DFT results

With r2SCAN+rVV10, we obtain for Ti2GeO6 (I41/amd) a mass density of 4.40 g/cm³, an E_compound − E_competing phases of 53 meV/atom and a crystal binding energy relative to isolated atoms of 6.26 eV/atom.
With GGA-PBEsol, we obtain for Hf2Ti4Os5Hg (P4/mmm) a mass density of 14.91 g/cm³ and a Fermi-level density of states of 0.43 per eV per atom.
Calculations on ScAlTeO6 (P-31c) with r²SCAN yield a mass density of 5.04 g/cm³, an E_compound − E_competing phases of 24 meV/atom and a crystal binding energy relative to isolated atoms of 5.51 eV/atom.
With r²SCAN, we obtain for Co2Si3P (No. 115) a mass density of 5.21 g/cm³, an E_compound − E_competing phases of 64 meV/atom, a crystal binding energy relative to isolated atoms of 4.84 eV/atom and a Fermi-level density of states of 0.25 per eV per atom.
With r²SCAN, we obtain for Zr7Al (Fm-3m) a mass density of 6.18 g/cm³, an E_compound − E_competing phases of 103 meV/atom, a crystal binding energy relative to isolated atoms of 5.48 eV/atom and a Fermi-level density of states of 1.29 per eV per atom.
With r²SCAN, we obtain for CoTa11Si4 (No. 2) a mass density of 13.72 g/cm³, an E_compound − E_competing phases of 112 meV/atom, a crystal binding energy relative to isolated atoms of 7.33 eV/atom and a Fermi-level density of states of 0.52 per eV per atom.
With r2SCAN+rVV10, we obtain for A15 BiNb3 a mass density of 10.63 g/cm³, an E_compound − E_competing phases of -27 meV/atom, a crystal binding energy relative to isolated atoms of 5.75 eV/atom and a Fermi-level density of states of 0.31 per eV per atom.
With r2SCAN+rVV10, we obtain for CdMg2As2 (No. 156) a mass density of 4.81 g/cm³, an E_compound − E_competing phases of 19 meV/atom and a crystal binding energy relative to isolated atoms of 2.77 eV/atom.
With r²SCAN, we obtain for V3LaO9 (No. 11) a mass density of 4.19 g/cm³, an E_compound − E_competing phases of 15 meV/atom and a crystal binding energy relative to isolated atoms of 6.18 eV/atom.
Calculations on FeCo2Ni3Pt3 (Imm2) with r²SCAN yield a mass density of 13.75 g/cm³, an E_compound − E_competing phases of 42 meV/atom, a crystal binding energy relative to isolated atoms of 5.16 eV/atom and a Fermi-level density of states of 0.64 per eV per atom.
With r²SCAN, we obtain for SrGaC3 (P6/mmm) a mass density of 4.22 g/cm³, an E_compound − E_competing phases of -52 meV/atom, a crystal binding energy relative to isolated atoms of 5.78 eV/atom and a Fermi-level density of states of 0.23 per eV per atom.
With r2SCAN+rVV10, we obtain for GaCu5Te4 (No. 121) a mass density of 6.71 g/cm³, an E_compound − E_competing phases of 157 meV/atom, a crystal binding energy relative to isolated atoms of 3.38 eV/atom and a Fermi-level density of states of 0.15 per eV per atom.